[RPBE] Ta self-diffusion along the Σ7 (321)[-111] symmetric tilt grain boundary in bcc Ta (remark: the same calculation in r2SCAN missed its lab check): energy required to form a Ta vacancy = 1.38 eV